First-principles data

1. AlN(10-10), with one F on each top Al and one H on each top N, surface Al atom (bonded to 3 N, and to Cl of the adsorbate; 1.5 Å below the adsorbate-free surface's top heavy atom) beside reacted BCl3 (split into BCl2F (with F from the slab, with no bond to the surface) and Cl (on Al)), 1.08 nm⁻² coverage: r²SCAN ΔSCF on r²SCAN+rVV10 geometries (remark: its lab check passed, but had no case like this; its calibration, in a metal, may not carry over; other products may be lower) Al 2p3/2 BE (vs. E_vac of the adsorbate-free surface, one-point calibration to experiment) 80.36 eV
2. chlorinated α-Al₂O₃(0001) (5.1 terminal Cl/nm², 5.1 bridging OH/nm²), surface Al atom (bonded to 3 O and Cl, and to N of the adsorbate; 1.9 Å below the adsorbate-free surface's top heavy atom) beside the adsorbed product of the step O-H* + SiH2(NEt2)2 → O-SiH2(NEt2)* + HNEt2, 0.73 nm⁻² coverage: HSE06 ΔSCF on r²SCAN+rVV10 geometries (remark: its lab check passed, but had no case like this; its calibration, in a metal, may not carry over; the product may have lower forms) Al 2p3/2 BE (vs. E_vac of the adsorbate-free surface, one-point calibration to experiment) 81.02 eV